DFT results

formula, space group, system, theory, remark, result
isolated system of one neutral arsenic atom and one neutral krypton atom, -, "most stable electronic state found, E = 0 for the dissociated atoms", scalar-relativistic Hartree-Fock, not checked against measurements, pair potential V(r) at r = 2.2 Å 3.680 eV; pair potential V(r) at r = 2.4 Å 2.611 eV; pair potential V(r) at r = 2.6 Å 1.564 eV; pair potential V(r) at r = 2.8 Å 0.928 eV; pair potential V(r) at r = 3 Å 0.546 eV; pair potential V(r) at r = 3.25 Å 0.278 eV
layered hexagonal (held flat) GaN with Zn on 8.33% of the cation sites and O on 8.33% of the anion sites, -, "stress-free, one quasi-random Ga44Zn4N44O4 cell", DFT-r2SCAN, not checked against measurements, ΔE relative to wurtzite 447.0 meV per formula unit
one N2 molecule on free-standing graphene with a six-atom hole (one ring) whose 6 rim atoms are replaced by N, -, -, HSE06-D3(BJ) on r²SCAN+rVV10 geometries, r2SCAN+rVV10 missed its lab check on the few such cases measured, "adsorption energy (in its physisorption well on the way in, negative if bound) -0.174 eV; adsorption energy (in its physisorption well on the way out, negative if bound) -0.100 eV"
(2×1) Si(001) with Cl termination everywhere else, -, "band of the Si-H stretch of SiH bonded to three Si (one mode per cell) at the reacting site after the step H2Se(g) → SeH* + H* (at the two atoms of one dimer (bare Si and bare Si)), A_cell = 2.4 nm²", r²SCAN+rVV10, the product may have lower forms, mean bond distance of the stretching bonds 1.488 angstrom; bond-projected interatomic force constant in Cartesian coordinates 16.6 eV/Å²
gaseous OF2, -, name: oxygen difluoride, CCSD(T)//ωB97X-D3(BJ), not checked against measurements, vertical ionization potential 13.18 eV; adiabatic electron affinity (anion strongly elongated) 2.33 eV; VDE (pronounced bond lengthening in the anion) 3.95 eV
the gas-phase dissociation RuCpH(CO) → RuH(CO) + Cp, -, -, ωB97M-V//ωB97X-D3(BJ), not checked against measurements, BDE(0 K) 3.75 eV
"tetragonal (P42/nmc) Hf0.5Zr0.5O2 co-doped with Y on 3.12% and Ga on 3.12% of the cation sites, with compensating vacancies on 1.56% of the O sites", -, "fully relaxed, single Hf15Zr15YGaO63 SQS", r²SCAN+rVV10, -, average Bader charge of Y 2.26 e; average Bader charge of Hf 2.73 e; average Bader charge of Zr 2.69 e; average Bader charge of Ga 2.00 e; average Bader charge of O -1.36 e
trigonal Ta2C (tantalum hemicarbide), P-3m1, -, DFT-r2SCAN, -, average Bader charge of Ta 0.97 e; average Bader charge of C -1.94 e
the reaction CH3CH(CH3)NCH2* → CH3CH(CH3)NCH* + H* on Al/Ni-terminated NiAl(110), -, -, rev-vdW-DF2, not checked against measurements, "reaction energy relative to isolated adsorbed species, without coadsorbate interactions -0.15 eV"
cubic Os3Sn7, Im-3m, crystal structure from r2SCAN, r²SCAN+SOC + Boltzmann transport with a constant mean free path, the same calculation in r2SCAN missed its lab check, ordinary low-field Hall coefficient RH at 295 K (negative for electrons) 22.4 ×10⁻¹⁰ m³/C
pristine W(110), -, "reaction Mo(CO)6 → Mo(CO)5* + CO* at a full inhibitor layer of trimethylamine (bound by NMe3 → C3H8N* + ½ H2; 3.4 per nm²), 1.48 nm² surface unit cell, gas-phase pressure of 10 Pa", transition-state theory on rev-vdW-DF2//r²SCAN+rVV10, "not checked against measurements; from a constrained structure, not a true saddle; other bonds change too; the inhibitors move aside, over an unknown barrier; the top may be a constrained point on the way into the layer; with estimated vibrations", "Arrhenius Ea of the reaction from the adsorbed state at 250 °C 0.86 eV; log10 of the surface reaction rate constant relative to the adsorbed state, k in s⁻¹, T = 250 °C 2.1; log10 of the rate constant of the reverse reaction in s⁻¹ at 250 °C -27.5; log10 of the reaction probability per surface collision at 250 °C -11.5"
gas-phase dissociation PH2Et⁺ → PH2 + C2H5⁺, -, -, ωB97M-V//ωB97X-D3(BJ), not checked against measurements, ΔE_diss(0 K) 2.14 eV
"ZrO2 in the centrosymmetric, antipolar orthorhombic Pbca structure", -, "epitaxially strained to the (111) plane of the polar phase at -3% biaxial strain, in its own lowest-energy orientation", r²SCAN+rVV10, -, average Bader charge of Zr 2.68 e; average Bader charge of O -1.34 e
3C-SiC, F-43m, "O on C's site next to a vacancy of C, 3C polytype, charge +1, spin 1/2, about Cs symmetry, nucleus: O with 3 Si at 1.84 to 1.85 Å, part of the defect, 3.72 Å from the atom with the most spin", r²SCAN on HSE06 geometries, -, nuclear quadrupole coupling constant of ¹⁷O 6.45 MHz; integrated spin magnetization in the atom's Voronoi volume -0.004 electrons
reaction Ti(CH3)2Cp2(g) + 2 SiH2Cl2(g) → TiSi2(s) + 12/5 CpH(g) + 4/5 H2(g) + 4 HCl(g), -, -, optB88-vdW//rev-vdW-DF2, "this method missed its lab check, putting depositions too far uphill", reaction energy from total electronic energies 4.66 eV; reaction free energy at 200 °C with each gas at 1 bar 1.77 eV; reaction free energy at 300 °C with each gas at 1 bar 1.22 eV; reaction free energy at 400 °C with each gas at 1 bar 0.69 eV
beta-silicon nitride, -, "As_{N}, charge -3, spin 1/2, on the N site with 3 Si at a mean 1.74 Å, about C1 symmetry, nucleus: As with 2 Si at 2.28 to 2.33 Å, part of the defect and with the most spin", PBEsol on HSE06 geometries, this charge is never the stable one; the isotropic part lacks core polarization; in a test radical the isotropic part was over 25% off the all-electron value, ⁷⁵As isotropic hfcc -23.7 MHz; axial hyperfine interaction parameter b for ⁷⁵As (where A∥ = a + 2b) 92.5 MHz